Calculated properties

Task: estimate the DFT (r2SCAN) result for triclinic barium pyrovanadate (P$\bar{1}$, No. 2).
Answer: isochoric specific heat at 298 K 0.429 J/(g K)

Task: estimate the DFT (r2SCAN) result for trigonal Ce$_2$N$_2$Se (P$\bar{3}$m1, No. 164).
Answer: isochoric specific heat at 298 K 0.280 J/(g K)

Q: What does r2SCAN+rVV10 give for monoclinic Sn$_2$SeS (P2$_1$/m, No. 11)?
A: The isochoric specific heat at 298 K is 0.275 J/(g K).

Q: What does DFT (r2SCAN) give for alpha-manganese selenide?
A: The isochoric specific heat at 298 K is 0.360 J/(g K).

Task: estimate the DFT (r2SCAN) result for cubic zirconium disulfide (Fd$\bar{3}$m, No. 227).
Answer: isochoric specific heat at 298 K 0.436 J/(g K)

Task: estimate the r2SCAN+U result for langbeinite-type K$_2$Ni$_2$(SO$_4$)$_3$.
Answer: isochoric specific heat at 298 K 0.664 J/(g K)

Q: What does DFT (r2SCAN) give for Y2Mo3O12 (Pba2)?
A: The isochoric specific heat at 298 K is 0.482 J/(g K).

Task: estimate the DFT (r2SCAN) result for CuTh2(PO4)3 (C2/c).
Answer: isochoric specific heat at 298 K 0.373 J/(g K)

Q: What does r2SCAN+U give for trigonal Ba$_3$Ta$_2$VO$_9$ (P$\bar{3}$m1, No. 164)?
A: The isochoric specific heat at 298 K is 0.312 J/(g K).

Task: estimate the DFT (r2SCAN) result for monoclinic Zn$_3$SeS$_2$ (Cc, No. 9).
Answer: isochoric specific heat at 298 K 0.405 J/(g K)

Q: What does DFT (r2SCAN) give for Sr2Pd3O8 (R-3m)?
A: The isochoric specific heat at 298 K is 0.395 J/(g K).

Task: estimate the DFT (r2SCAN) result for monoclinic CaGeSiO$_5$ (C2/c, No. 15).
Answer: isochoric specific heat at 298 K 0.613 J/(g K)

Q: What does DFT (r2SCAN) give for orthorhombic Cu$_3$TaSe$_2$S$_2$ (Cmm2, No. 35)?
A: The isochoric specific heat at 298 K is 0.311 J/(g K).

Task: estimate the DFT (r2SCAN) result for orthorhombic zinc selenite (Pnma, No. 62).
Answer: isochoric specific heat at 298 K 0.506 J/(g K)

Q: What does DFT (r2SCAN) give for tetragonal GdZnAsO (P4/nmm, No. 129)?
A: The isochoric specific heat at 298 K is 0.287 J/(g K).

Task: estimate the DFT (r2SCAN) result for orthorhombic yttrium fluoride (Cmcm, No. 63).
Answer: isochoric specific heat at 298 K 0.582 J/(g K)

Task: estimate the DFT (r2SCAN) result for hexagonal monosodium phosphoramidate (P6$_3$, No. 173).
Answer: isochoric specific heat at 298 K 0.950 J/(g K)

Q: What does DFT (r2SCAN) give for thortveitite (scandium disilicate) (C2/m, No. 12)?
A: The isochoric specific heat at 298 K is 0.703 J/(g K).

Q: What does DFT (r2SCAN) give for monoclinic yttrium metaphosphate (Cc, No. 9)?
A: The isochoric specific heat at 298 K is 0.626 J/(g K).

Q: What does r2SCAN+rVV10 give for trigonal Y$_2$In$_2$SeS$_3$ (P3m1, No. 156)?
A: The isochoric specific heat at 298 K is 0.326 J/(g K).

Q: What does DFT (r2SCAN) give for monoclinic Zn$_2$Ge$_2$AsP$_3$ (C2, No. 5)?
A: The isochoric specific heat at 298 K is 0.400 J/(g K).

Q: What does r2SCAN+rVV10 give for hexagonal LiBaBi (P6$_3$/mmc, No. 194)?
A: The isochoric specific heat at 298 K is 0.200 J/(g K).

Q: What does r2SCAN+U give for monoclinic Sr$_2$Mn$_3$O$_8$ (C2/m, No. 12)?
A: The isochoric specific heat at 298 K is 0.516 J/(g K).

Q: What does DFT (r2SCAN) give for rhombohedral BaGa$_2$Sb$_2$O$_7$ (R32, No. 155)?
A: The isochoric specific heat at 298 K is 0.371 J/(g K).

Q: What does r2SCAN+rVV10 give for wurtzite zinc telluride?
A: The isochoric specific heat at 298 K is 0.249 J/(g K).

Q: What does r2SCAN+U give for orthorhombic calcium chromite (Pnma, No. 62)?
A: The isochoric specific heat at 298 K is 0.618 J/(g K).

Q: What does DFT (r2SCAN) give for orthorhombic Ca$_2$MnWN$_4$ (Pmn2$_1$, No. 31)?
A: The isochoric specific heat at 298 K is 0.408 J/(g K).

Task: estimate the DFT (r2SCAN) result for ZnBe2S3 (Fdd2).
Answer: isochoric specific heat at 298 K 0.658 J/(g K)

Task: estimate the r2SCAN+rVV10 result for triclinic CsPO$_2$S (P$\bar{1}$, No. 2).
Answer: isochoric specific heat at 298 K 0.409 J/(g K)

Q: What does r2SCAN+rVV10 give for YBiS3 (P21/m)?
A: The isochoric specific heat at 298 K is 0.295 J/(g K).

Task: estimate the DFT (r2SCAN) result for orthorhombic Zr$_3$WN$_6$ (Cmc2$_1$, No. 36).
Answer: isochoric specific heat at 298 K 0.336 J/(g K)

Q: What does r2SCAN+rVV10 give for C6H15BrN3NaO3 (P31c)?
A: The isochoric specific heat at 298 K is 0.968 J/(g K).